DFT results

adsorbate-free Pd(100), recoil ejection of Pd from the surface, Pd PKA (outermost, 8 Pd–Pd bonds to the surface), E_PKA = 5.426 eV at 0° to the outward normal, 1.21 nm² cell, 0 K, 1 trajectory by r²SCAN molecular dynamics => rise of the Pd (at 172.54 fs) 3.55 Å, rise of the Pd (at 220.54 fs) 4.04 Å